Calculated properties

compound  symmetry  case  functional  remark  result
ordered Hf<sub>0.5</sub>Zr<sub>0.5</sub>O<sub>2</sub>  No. 7  La on the Hf site (LaHf), polar orthorhombic phase, Hf and Zr in alternate (001) planes, charge +2, spin 3/2, about C1 symmetry, nucleus: La with 8 O at 2.29 to 2.95 Å, part of the defect, 4.66 Å from the atom with the most spin  HSE  a lower, rearranged state exists; the defect's images may have set the spin's place  net spin within the atom's Voronoi cell 0.041 electrons; PAW-sphere s spin population of the atom 0.005 electrons; atomic p spin population ρ<sub>p</sub> (PAW sphere) 0.027 electrons; d-projected spin magnetization within the atom's PAW sphere 0.006 electrons; f-electron spin density integrated over the atomic PAW sphere 0.007 electrons
beta-gallia  No. 12  P on the O site (PO), charge +2, spin 1/2, on the O site with 3 Ga at a mean 1.91 Å, about C1 symmetry, nucleus: P with 1 O at 1.64 Å and 2 Ga at 2.24 to 2.38 Å, part of the defect and with the most spin  PBEsol on HSE06 geometries  this charge is never the stable one  net spin within the atom's Voronoi cell 0.528 electrons
diamond cubic Si  Fd-3m  Au on Si's site, charge 0, spin 1/2, about C1 symmetry, nucleus: Au with 4 Si at 2.38 to 2.44 Å, part of the defect, 2.44 Å from the atom with the most spin  DD-PBE0 on HSE06 geometries  not the lowest state that a search found; the ground state is unsure  net spin within the atom's Voronoi cell 0.160 electrons
monoclinic zirconium oxide  No. 14  interstitial C (C<sub>i</sub>), charge +1, spin 1/2, about C1 symmetry, nucleus: O with 3 Zr at 2.02 to 2.13 Å, 2.56 Å from the atom with the most spin  r2SCAN on HSE06 geometries  this charge is never the stable one  net spin within the atom's Voronoi cell 0.014 electrons
zinc-blende Si<sub>0.5</sub>Ge<sub>0.5</sub>  -  Ge monovacancy (VGe), an ordered alloy, charge -1, spin 1/2, about Cs symmetry, nucleus: Si with 4 Ge at 2.40 to 2.43 Å, 7.52 Å from the atom with the most spin  DD-PBE0 on HSE06 geometries  a lower, rearranged state exists; the state is in doubt; the ground state is unsure  net spin within the atom's Voronoi cell 0.033 electrons
zinc-blende carborundum  -  O-vacancy pair (OC–VSi), 3C polytype, charge +1, spin 3/2, about C3v symmetry, nucleus: Si with 4 C at 1.88 to 1.89 Å, 4.61 Å from the atom with the most spin, mean of 6 alike  PBEsol on HSE06 geometries  a state with opposed spins is lower; not HSE06's ground state  net spin within the atom's Voronoi cell 0.008 electrons
sinoite (disilicon dinitride oxide)  -  B on the Si site (BSi), charge +1, spin 1, about C1 symmetry, nucleus: Si with 1 O at 1.60 Å and 3 N at 1.70 to 1.82 Å, 1.82 Å from the atom with the most spin  DD-PBE0 on HSE06 geometries  -  net spin within the atom's Voronoi cell -0.004 electrons
α-quartz SiO2  P3221  As on Si's site next to interstitial H, charge -1, spin 1/2, about C1 symmetry, nucleus: Si with 4 O at 1.60 to 1.63 Å, 3.04 Å from the atom with the most spin  PBEsol on HSE06 geometries  this charge is never the stable one  net spin within the atom's Voronoi cell 0.002 electrons
monoclinic HfO2  P21/c  N on O's site next to N on O's site, charge -1, spin 1/2, on the O site with 4 Hf at a mean 2.20 Å and the O site with 4 Hf at a mean 2.20 Å, about Ci symmetry, nucleus: Hf with 6 O at 2.04 to 2.26 Å and 1 N at 2.17 Å, 2.17 Å from the atom with the most spin, mean of 2 alike  HSE  this charge is never the stable one  net spin within the atom's Voronoi cell 0.008 electrons; atomic p spin population ρ<sub>p</sub> (PAW sphere) 0.001 electrons; d-projected spin magnetization within the atom's PAW sphere 0.004 electrons
alpha-aluminium oxide  -  interstitial Cu (Cu<sub>i</sub>), charge +3, spin 1, about S6 symmetry, nucleus: Cu with 6 O at 1.92 Å, part of the defect and with the most spin  HSE  -  net spin within the atom's Voronoi cell 1.001 electrons; PAW-sphere s spin population of the atom -0.011 electrons; atomic p spin population ρ<sub>p</sub> (PAW sphere) -0.019 electrons; d-projected spin magnetization within the atom's PAW sphere 1.030 electrons
hafnium(IV) silicate  No. 141  H-H pair (H<sub>i</sub>–H<sub>i</sub>), charge -1, spin 1/2, about C2 symmetry, nucleus: Hf with 8 O at 2.11 to 2.31 Å, 3.1 Å from the atom with the most spin, mean of 2 alike  DD-PBE0 on HSE06 geometries  this charge is never the stable one  net spin within the atom's Voronoi cell 0.002 electrons
wurtzite gallium mononitride  -  F-F pair (F<sub>i</sub>–F<sub>i</sub>), charge -1, spin 1/2, about Cs symmetry, nucleus: Ga with 4 N at 1.90 to 1.97 Å, 1.9 Å from the atom with the most spin, mean of 2 alike  HSE  -  net spin within the atom's Voronoi cell -0.008 electrons; PAW-sphere s spin population of the atom -0.005 electrons; atomic p spin population ρ<sub>p</sub> (PAW sphere) -0.012 electrons; d-projected spin magnetization within the atom's PAW sphere 0.005 electrons